DFT results

crystal  space group  case  method  remark  Seebeck coefficient at 900 K (doping 1e+18 per cm³) [μV/K]  Seebeck coefficient at 900 K (doping 1e+19 per cm³) [μV/K]  Seebeck coefficient at 900 K (doping 1e+20 per cm³) [μV/K]  Seebeck coefficient at 900 K (doping 1e+21 per cm³) [μV/K]
CaAgGaF6  P-31c  holes  HSE06+SOC  The holes are so heavy that they may hop rather than move in bands, which the calculation assumes  863  664  466  266
yttrium oxide fluoride (YOF)  #14  free holes  HSE06+SOC  -  858  659  461  262